Calculated properties

LDA (VWN) predicts that tetragonal PtNi<sub>2</sub>Si<sub>2</sub> (space group P4/mbm) has a DOS near E<sub>F</sub> (about ±0.2 eV) of 0.165 states/eV per atom.
optB86b-vdW gives LuAl (space group Pm-3m) a DOS near E<sub>F</sub> (about ±0.2 eV) of 0.411 states/eV per atom and an average band velocity magnitude at E<sub>F</sub> of 6.371 10⁵ m/s.
DFT (r2SCAN) predicts that IrCoCuAl (space group F-43m) has a DOS near E<sub>F</sub> (about ±0.2 eV) of 0.561 states/eV per atom, an average band velocity magnitude at E<sub>F</sub> of 4.666 10⁵ m/s, a spin polarization near the Fermi level of -51.46 % and a largest single-site spin moment (m<sub>max</sub>) of 1.568 μ_B.
WC gives tetragonal BaCd<sub>2</sub>AgSi (space group I4mm) a DOS near E<sub>F</sub> (about ±0.2 eV) of 0.361 states/eV per atom.
DFT-LDA predicts that orthorhombic Ba<sub>2</sub>CoO<sub>3</sub> (space group Immm) has a DOS near E<sub>F</sub> (about ±0.2 eV) of 0.864 states/eV per atom and a spin polarization near the Fermi level of -88.18 %.
hybrid DFT (HSE06) gives MgLaAg2Hg2 (space group P-3m1) a DOS near E<sub>F</sub> (about ±0.2 eV) of 0.527 states/eV per atom, a C<sub>11</sub> of 99.33 GPa, a C<sub>12</sub> of 59.10 GPa, a C<sub>13</sub> of 43.12 GPa, a C<sub>33</sub> of 72.51 GPa and a C<sub>44</sub> of -1.01 GPa.
SCAN gives trigonal TiMoSSe<sub>3</sub> (space group P3m1) a DOS near E<sub>F</sub> (about ±0.2 eV) of 0.269 states/eV per atom.
DFT-LDA predicts that rhombohedral Sn<sub>3</sub>Si<sub>4</sub>C<sub>3</sub> (space group R3m) (+3% biaxial strain in (0001), no Poisson relaxation) (remark: doubtful) has a DOS near E<sub>F</sub> (about ±0.2 eV) of 0.175 states/eV per atom.